PBEsol gives MnFe5 intermetallic (No. 10) (+1% biaxial strain in the (010) plane) a longest distance from Mn to its first shell of neighbours of 2.428 Å and a strain normal to the (010) plane of -0.724 %.
PBE predicts that MnCu7Sb4 (Amm2) has a longest distance from Mn to its first shell of neighbours of 2.871 Å.
PBEsol predicts that MnPtTe2 (manganese platinum telluride) (No. 51) (-1% uniaxial strain along [100]) has a longest distance from Mn to its first shell of neighbours of 2.738 Å and a mean transverse strain of 0.211 %.
PBE predicts that PrMnCo (Ima2) (-2.4% biaxial strain in the (001) plane) has a longest distance from Mn to its first shell of neighbours of 2.561 Å and a strain normal to the (001) plane of 2.974 %.
PBEsol predicts that Mn2CoNi intermetallic (No. 47) (-2% biaxial strain in the (001) plane) has a longest distance from Mn to its first shell of neighbours of 2.527 Å and a strain normal to the (001) plane of 1.279 %.
LDA gives MnFePtNi (Cmmm) (at 3 GPa) a longest distance from Mn to its first shell of neighbours of 2.102 Å and a change in volume of -1.184 %.
PBEsol predicts that MnZnS2 (manganese zinc sulfide) (No. 8) (+1.5% biaxial strain in the (001) plane) has a longest distance from Mn to its first shell of neighbours of 2.375 Å and a strain normal to the (001) plane of -1.248 %.
rev-vdW-DF2 gives MnHfO2Br2 (No. 25) a longest distance from Mn to its first shell of neighbours of 2.509 Å.